DFT results

Zn4CdS5 (I-4m2)
functional: DFT-PBEsol
effective mass of electrons: 0.16 m₀

InNi₂IrB (P4/mmm)
functional: PET-OMat-S (machine-learned potential)
frequency of the lowest Γ-point optical mode (negative values denote imaginary frequencies): 71.30 1/cm